DFT results

TiWN (Cm)
functional: PET-MAD-S 1.6 (machine-learned potential)
cell volume per atom: 12.0 A^3/atom

rhombohedral C2TaTi (R-3m)
functional: PBEsol
DOS within ~0.4 eV of E_F: 0.292 states/eV per atom